formula & space group & system & functional & remark & result \\
\hline
GaO6Sc3 & R-3, #148 & Zr replacing Sc (ZrSc) & r2SCAN with HSE06 band edges & further charges may be stable & PL band width W(300 K) for hole capture by the 0 state 0.61 eV \\
GaRuSbO6 & P42nm & (110) surface, ending in O (out of 3 O) over 2 O (out of 3 O) and Ga2Ru2Sb2O6 & DFT-r2SCAN & - & surface energy 1.5 J/m2 \\
YVO4 & I41/amd & V vacancy & r2SCAN with HSE06 band edges & further charges may be stable & number of unpaired spins in charge state +3 0.00; number of unpaired spins in charge state +2 1; number of unpaired spins in charge state +1 0.00; number of unpaired spins in charge state -1 0.00; number of unpaired spins in charge state -3 0.00; number of unpaired spins in charge state -5 0.00 \\
HfNAt & Pmmn & - & r2SCAN+rVV10 & - & closest Hf–N contact distance 2.13 Å; closest Hf–At contact distance 3.03 Å \\
molybdenite (molybdenum disulfide) & P63/mmc, #194 & Se–vacancy defect pair (SeS–VMo) & DFT-r2SCAN & Se_S–v_Mo(-3) may not be converged; v_Mo(-3) may not be converged & pair binding energy (positive if bound) for Se_{S}^0 + Vac_{Mo}^-3 ⇌ (Se_{S}–Vac_{Mo})^-3 0.16 eV \\
LiS2Sb & R-3, #148 & (10-11) surface plane, terminated by Sb over S & DFT-r2SCAN & - & average surface stress (fxx + fyy)/2 (positive in tension) 0.0 N/m \\
MoTe2 (molybdenum ditelluride) & P-6m2, #187 & Te vacancy defect (VTe), site 2g at 0 0 0.4, in the growth that favours it most & r2SCAN+rVV10 with HSE06 band edges & - & energy of defect formation with the Fermi level at the gap centre 2.50 eV \\
Mg2N2Sr & P-3m1, #164 & H in an interstitial position (H_{i}), in the growth that favours it most & r2SCAN with HSE06 band edges & further charges may be stable & energy of defect formation with the Fermi level at the gap centre 0.80 eV \\
Ca4BiSbO & I4/mmm & random alloy & DFT-HSE06 & - & Ec(k ≈ (0, 0, 0.48)) − E_VBM 1.63 eV \\
Sc4In2O9 & P-3c1 & Mg on Sc's site, site 4d at 1/3 2/3 0.31 & DFT-HSE06 & further charges may be stable & trap level Et − Ev (0/−1) 0.67 eV; trap depth Ec − Et (0/−1) 4.76 eV \\
NiSc2 & Fd-3m, #227 & (1 0 0) surface plane, terminated by Sc over 2 Ni & DFT-r2SCAN & - & E_vac − EF 3.1 eV \\
B6O (boron suboxide) & R-3m, #166 & S replacing O (SO), in the growth that favours it most & r2SCAN with HSE06 band edges & - & energy of defect formation with the Fermi level at the gap centre 1.27 eV \\
AuInS & P21/c & In on S's site & r2SCAN with HSE06 band edges & further charges may be stable & number of unpaired spins in charge state +3 0.00; number of unpaired spins in charge state +2 1; number of unpaired spins in charge state +1 0.00; number of unpaired spins in charge state 0 1; number of unpaired spins in charge state -1 0.00 \\
CoAsS & Pca21 & (001) surface, ending in S over Co, from the bulk band edges & DFT-r2SCAN & - & CBM depth below vacuum 4.5 eV \\
F6GaRu & R-3, #148 & (11-20) surface plane, terminated by 2 F over F, from the bulk band edges & DFT-HSE06 & - & CBM depth below vacuum 5.8 eV \\
Bi25GaO39 & P1, #1 & H in an interstitial position (H_{i}), in the growth that favours it most & r2SCAN with HSE06 band edges & - & energy of defect formation with the Fermi level at the gap centre 0.33 eV \\
Sn2O(SO4) (tin(II) oxysulfate) & P-421c, #114 & C replacing O (CO), site 8e at 0.17 0.19 0.65 & r2SCAN with HSE06 band edges & - & number of unpaired spins in charge state +4 0.00; number of unpaired spins in charge state +2 0.00; number of unpaired spins in charge state +1 1; number of unpaired spins in charge state -1 1; number of unpaired spins in charge state -2 0.00 \\
rutile nickel fluoride & - & (1 0 1) surface plane, terminated by F over Ni, from the bulk band edges & r2SCAN+U & - & CBM depth below vacuum 3.4 eV \\
BeSe4Zn3 & P-43m, #215 & Zn antisite on the Be site (ZnBe), in the growth that favours it most & r2SCAN with HSE06 band edges & - & energy of defect formation with the Fermi level at the gap centre -0.10 eV \\
ordered W0.5Mo0.5Se2 & P-3m1, #164 & Se vacancy defect (VSe), site 2d at 1/3 2/3 0.44, in the growth that favours it most & r2SCAN+rVV10 with HSE06 band edges & - & energy of defect formation with the Fermi level at the gap centre 2.15 eV \\
CaPPt3 & P4/nmm, #129 & (2 0 1) surface plane, terminated by P over Pt & DFT-r2SCAN & - & E_vac − EF 4.5 eV \\
BaTe3 (barium tritelluride) & P-421m, #113 & (2 0 1) surface plane, terminated by a half-occupied layer of Ba over 3 Te & r2SCAN+rVV10 & - & surface energy 0.5 J/m2 \\
ordered InAs0.5P0.5 & P-4m2, #115 & (0 0 1) surface plane, terminated by a half-occupied layer of In over As, from the bulk band edges & DFT-HSE06 & - & VBM depth below vacuum 4.9 eV \\
PbB4O7 (lead tetraborate) & Pmn21, #31 & O self-interstitial (O_{i}) & r2SCAN with HSE06 band edges & - & number of unpaired spins in charge state +2 0.00; number of unpaired spins in charge state +1 1; number of unpaired spins in charge state 0 0.00; number of unpaired spins in charge state -2 0.00 \\
InGaAlSb3 & Imm2 & Mg on In's site, in the growth that favours it most & r2SCAN+rVV10 with HSE06 band edges & - & energy of defect formation with the Fermi level at the gap centre 0.21 eV \\
hexagonal gallium nitride & - & Ge–Ge defect pair (GeGa–GeGa) & DFT-HSE06 & - & total spin moment for q = +2 0 μ_B \\
CdCu2S2Se2Si & C2, #5 & P replacing Si (PSi) & r2SCAN with HSE06 band edges & - & PL band width W(300 K) for hole capture by the 0 state 0.32 eV \\
Ga2SbP & I-42d & interstitial P & r2SCAN with HSE06 band edges & - & trap level Et − Ev (+1/0) 0.51 eV; trap depth Ec − Et (+1/0) 1.09 eV; trap level Et − Ev (0/−1) 0.66 eV; trap depth Ec − Et (0/−1) 0.94 eV \\
Se4ThTl4 & C2/m, #12 & - & r2SCAN+rVV10 & - & ΔE_hull 0.0 meV per atom; cohesion energy 3.95 eV atom⁻¹; theoretical density 8.10 g/cm^3; energy of formation including the spin-orbit interaction -0.948 eV atom⁻¹ \\
K2AgSbS4 & Pnn2 & interstitial H, in the growth that favours it most & r2SCAN+rVV10 with HSE06 band edges & further charges may be stable & formation energy E_f of the defect with charge +1 for a Fermi level at the top of the valence band 0.54 eV; formation energy E_f of the defect with charge -1 for a Fermi level at the top of the valence band 2.34 eV \\
O6RuSr4 & R-3c, #167 & (11-20) surface plane, terminated by 2 Sr over 2 O & DFT-r2SCAN & - & out-of-plane displacement of outer strontium atoms (positive away from the slab centre) -0.24 Å \\
zinc-blende AlAs & F-43m & C on As's site next to C on As's site & DFT-r2SCAN & at or just beyond a band edge in HSE06 & trap level Et − Ev (−1/−2) -0.19 eV \\